DFT results

Calculations on Ta₂MoS₄Se₂ (P6̄m2, #187) (-3% biaxial strain in the (0001) plane) with rev-vdW-DF2 yield a density of states within about 0.2 eV of the Fermi energy of 0.574 states/eV per atom, a ΔE vs. the undeformed cell of 28.77 meV/atom and a mean in-plane normal stress in the tension-positive convention of -7.896 GPa.
Calculations on PtCo2 (Fd-3m) (spins parallel) with DFT (LDA) yield a density of states within about 0.2 eV of the Fermi energy of 1.431 states/eV per atom, a spin polarization around the Fermi energy of -82.51 % and a largest local spin magnetic moment μ_spin of 1.780 μB.
Calculations on Co₂In (P6₃/mmc, #194) with DFT-PBEsol yield a density of states within about 0.2 eV of the Fermi energy of 1.833 states/eV per atom, a spin polarization around the Fermi energy of -68.24 % and a largest local spin magnetic moment μ_spin of 1.504 μB.
With DFT-PBEsol, we obtain for Fe₅Co₂Ni (I4/mmm, #139) a density of states within about 0.2 eV of the Fermi energy of 0.887 states/eV per atom, a spin polarization around the Fermi energy of -63.49 % and a largest local spin magnetic moment μ_spin of 2.653 μB.
Calculations on Pb₄HgTe₅ (I4/mmm, #139) with DFT-PBEsol (remark: doubtful: the average over energy may be far from the value at the Fermi level itself, and can even change the other way) yield a density of states within about 0.2 eV of the Fermi energy of 0.216 states/eV per atom.
Calculations on MoCo5 (Cmmm) with DFT (r2SCAN) yield a density of states within about 0.2 eV of the Fermi energy of 0.923 states/eV per atom, a spin polarization around the Fermi energy of -30.67 %, a Hill-averaged shear modulus G_H of 102.5 GPa, an E_Hill of 264.3 GPa, a largest local spin magnetic moment μ_spin of 1.762 μB and a ν_H of 0.289.
With r2SCAN+rVV10, we obtain for Ti₄NbMoNi₂ (P4/mmm, #123) a density of states within about 0.2 eV of the Fermi energy of 0.950 states/eV per atom.
Calculations on La₄In₂O (I4/mmm, #139) with DFT-PBEsol yield a density of states within about 0.2 eV of the Fermi energy of 0.871 states/eV per atom, a Hill-averaged shear modulus G_H of 17.59 GPa, an E_Hill of 47.84 GPa, a C11 of 108.9 GPa, a C12 of 38.44 GPa and a C13 of 40.66 GPa.
Calculations on La4Pt3Au (Pmm2) with DFT (LDA) yield a density of states within about 0.2 eV of the Fermi energy of 0.755 states/eV per atom.
Calculations on NpSe (Fm-3m) with DFT (LDA) yield a density of states within about 0.2 eV of the Fermi energy of 3.724 states/eV per atom, a mean Fermi velocity ⟨v_F⟩ of 0.954 10⁵ m/s, a spin polarization around the Fermi energy of 82.36 %, a Hill-averaged shear modulus G_H of 44.54 GPa, an E_Hill of 115.5 GPa and a C11 of 278.8 GPa.
With WC, we obtain for Pt₂Pb₅ (R3̄m, #166) a density of states within about 0.2 eV of the Fermi energy of 0.510 states/eV per atom.
Calculations on UAuSb2 (P4/nmm) with hybrid DFT (HSE06) (remark: not the ground state) yield a density of states within about 0.2 eV of the Fermi energy of 0.305 states/eV per atom, a spin polarization around the Fermi energy of 36.15 % and a largest local spin magnetic moment μ_spin of 2.688 μB.
With DFT-PBEsol, we obtain for iron monosilicide (P2₁/c, #14) a density of states within about 0.2 eV of the Fermi energy of 0.900 states/eV per atom, a spin polarization around the Fermi energy of -21.74 % and a largest local spin magnetic moment μ_spin of 0.800 μB.
Calculations on Ca₂SnBiO₆ (R3, #146) with DFT-PBEsol yield a density of states within about 0.2 eV of the Fermi energy of 0.282 states/eV per atom.
With DFT (r2SCAN), we obtain for Pt₆GaSn (Fm3̄m, #225) (at 9 GPa) a density of states within about 0.2 eV of the Fermi energy of 0.458 states/eV per atom.
With hybrid DFT (HSE06), we obtain for BaYCrNiO₅ (P4mm, #99) a density of states within about 0.2 eV of the Fermi energy of 0.049 states/eV per atom, a spin polarization around the Fermi energy of 80.43 % and a largest local spin magnetic moment μ_spin of 2.800 μB.
Calculations on EuCu₂Si₂ (I4/mmm, #139) with rMS-RPBEl yield a density of states within about 0.2 eV of the Fermi energy of 1.224 states/eV per atom, a spin polarization around the Fermi energy of 75.15 % and a largest local spin magnetic moment μ_spin of 6.431 μB.
Calculations on Ag₂NiSiTe₄ (I4̄2m, #121) with BLYP yield a density of states within about 0.2 eV of the Fermi energy of 0.654 states/eV per atom.
Calculations on Sb₂PBi (I4̄2d, #122) with DFT (r2SCAN) (remark: doubtful) yield a density of states within about 0.2 eV of the Fermi energy of 0.569 states/eV per atom.
With r2SCAN-L, we obtain for NiPd5Si3 (I-4m2) a density of states within about 0.2 eV of the Fermi energy of 0.482 states/eV per atom.
Calculations on HfMoN₂ (P6̄m2, #187) (-1.5% biaxial strain in the (10-10) plane) with DFT (r2SCAN) yield a density of states within about 0.2 eV of the Fermi energy of 0.360 states/eV per atom, a ΔE vs. the undeformed cell of 6.575 meV/atom and a mean in-plane normal stress in the tension-positive convention of -6.145 GPa.
Calculations on Cr₃Nb₇ (C2/m, #12) with DFT (r2SCAN) yield a density of states within about 0.2 eV of the Fermi energy of 1.003 states/eV per atom.
Calculations on SrTi2ZrO6 (P4/mmm) with WC yield a density of states within about 0.2 eV of the Fermi energy of 0.493 states/eV per atom.
Calculations on MnCo₂B₄ (Immm, #71) with hybrid DFT (HSE06) yield a density of states within about 0.2 eV of the Fermi energy of 0.175 states/eV per atom, a spin polarization around the Fermi energy of 10.74 % and a largest local spin magnetic moment μ_spin of 2.964 μB.
With revTPSS, we obtain for Ta₆Mo (I4/mmm, #139) a density of states within about 0.2 eV of the Fermi energy of 1.191 states/eV per atom.
Calculations on FeB4 (Pnnm) (+3% biaxial strain in the (001) plane) with DFT (r2SCAN) yield a density of states within about 0.2 eV of the Fermi energy of 0.376 states/eV per atom, a ΔE vs. the undeformed cell of 25.93 meV/atom and a mean in-plane normal stress in the tension-positive convention of 18.83 GPa.
With hybrid DFT (HSE06), we obtain for IrNi6Ag (P4/mmm) a density of states within about 0.2 eV of the Fermi energy of 0.291 states/eV per atom, a spin polarization around the Fermi energy of -27.34 % and a largest local spin magnetic moment μ_spin of 1.036 μB.
With WC, we obtain for NbRuIrCu (Pmmm, #47) a density of states within about 0.2 eV of the Fermi energy of 0.917 states/eV per atom and a mean Fermi velocity ⟨v_F⟩ of 2.853 10⁵ m/s.
Calculations on InAl₃N₃Sb (P3m1, #156) with DFT (LDA) yield a density of states within about 0.2 eV of the Fermi energy of 0.145 states/eV per atom.
Calculations on CaRhIn₂ (Cmcm, #63) with DFT-PBEsol yield a density of states within about 0.2 eV of the Fermi energy of 0.495 states/eV per atom.
Calculations on Ba₂Pt₂Pd₂As₃ (I4̄m2, #119) with hybrid DFT (HSE06) yield a density of states within about 0.2 eV of the Fermi energy of 0.292 states/eV per atom.
With DFT (r2SCAN), we obtain for VCo₂Ge (Fm3̄m, #225) a density of states within about 0.2 eV of the Fermi energy of 0.689 states/eV per atom, a mean Fermi velocity ⟨v_F⟩ of 2.109 10⁵ m/s, a spin polarization around the Fermi energy of 99.98 %, a Hill-averaged shear modulus G_H of 90.49 GPa, an E_Hill of 238.8 GPa and a C11 of 284.6 GPa.